First-principles data

EAM (force field) gives PtAgCu [P3m1] a lowest zone-centre optic mode frequency (negative when imaginary) of 64.33 cm-1.
EAM (force field) predicts that TiTa4Mo [C2/m] (remark: without LO-TO splitting) has a highest optical phonon frequency at Γ of 240 cm-1.
r2SCAN+rVV10 predicts that IrCd₂ [Fm3̄m] has an E_f of 0.30 eV/atom.
HSE gives FeRh₂In [P4/mmm] (pressurized to 3 GPa) an average volume per atom of 14.8 Å3/atom.